Calculated properties

[DD-r2SCAN] 4H-SiC in P63mc, interstitial C, net spin 0 μB at charge +2 and 1 μB at charge +1: mass-weighted structural difference ΔQ = (Σ m_i ΔR_i²)^½ between charge states +2 and +1 = 1.03 amu^½ Å, maximum displacement of any atom between the q = +2 and q = +1 geometries = 0.08 Å
[r2SCAN ΔSCF on r2SCAN+rVV10 geometries] bare Ru(0001), surface Ru atom (bonded to 9 Ru, and to O of the adsorbate; level with the adsorbate-free surface's top heavy atom; one of 3 alike) beside the adsorbed product of the step H2O → OH* + H* (H2O dissociates at a bond to H), coverage 0.99 per nm² (remark: the product may have lower forms): Ru 3d5/2 core-level binding energy (CLBE, Fermi-level reference, aligned to one measured peak) = 279.78 eV, Ru 3d5/2 binding energy shift relative to the substrate peak = -0.21 eV, ΔBE_initial(Ru 3d5/2) vs. substrate peak = -0.14 eV, screening component of the substrate-referenced ruthenium 3d5/2 binding-energy shift = -0.07 eV
[r2SCAN+rVV10] Hf0.5Zr0.5O2:Ti (Pca2₁, Ti on 6.25% of cation sites), (001) layer strained biaxially by 0%, random alloy modelled by a single Hf15Zr15Ti2O64 SQS, no domain walls, long axis as 1 and polarization direction as 3, fluorite taken as the nonpolar reference (remark: not checked against measurements): C11 = 347 GPa, C22 = 390 GPa, C33 = 381 GPa, C23 = 120 GPa, C13 = 91 GPa, C12 = 127 GPa
[rev-vdW-DF2//r2SCAN+rVV10] model SiOCH: methylated a-SiO2, 2.8 Si-CH3 nm⁻², 1.4 OH nm⁻², CF3C2H4SH adsorbed, 1.45 nm² supercell (remark: not checked against measurements; one patch of a glass that a learned potential made; the slab may have a lower form): energy of molecular adsorption, with negative values meaning bound = -0.65 eV
[PBEsol] Si(111) covered with hydrogen except at the reacting site, band of the Si-Si stretch of SiH3 bonded to Si (mixed with the motion of the slab's own bonds; one mode per cell) at the reacting site after the step SiH4(g) → SiH3* + H* (at two neighbouring top atoms (bare Si and bare Si)), cell area 1.2 nm² (remark: the product may have lower forms): average length of the bonds undergoing the stretching vibration = 2.342 Å
[TASK on r2SCAN geometries] InGaZnO4 (space group R3m) with 4% Al substitution on the Zn sublattice (4.9×10²⁰ cm⁻³), Ga and Zn ordered into separate layers, periodic impurities in the neutral charge state, lattice vectors from r2SCAN before doping, SOC off (remark: not checked against measurements): number of conduction electrons per impurity atom = 1
[HSE06] ordered Hf0.5Zr0.5O2 in #4, point defect N_O, ordered alloy, substitution at a 2a site surrounded by 2 zirconium, 1 hafnium and 1 oxygen atoms, on average 2.21 Å away (remark: a further charge may be stable; not checked against measurements): lower limit of the stable charge states = -1 e
[optB88-vdW//rev-vdW-DF2] reaction TaH* → Ta* + H* on N-terminated ε-TaN(10-11) (remark: the same calculation in rev-vdW-DF2 missed its lab check): forward barrier E_a,fwd, referenced to the adsorbed reactant = 0.67 eV